Computed values

compound; case; functional; remark; common logarithm of the fraction of sites occupied by the intact molecule at equilibrium at 250 °C, disregarding reactions
clean (110) facet of W; "bis(ethylcyclopentadienyl)ruthenium adsorbed on a full inhibitor layer of aniline (bound by aniline → C6H6N* + ½ H2; 2.7 per nm²), 1.48 nm² surface unit cell, gas-phase pressure of 10 Pa"; transition-state theory on optB88-vdW//r2SCAN+rVV10; "not checked against measurements; with estimated vibrations"; -3.8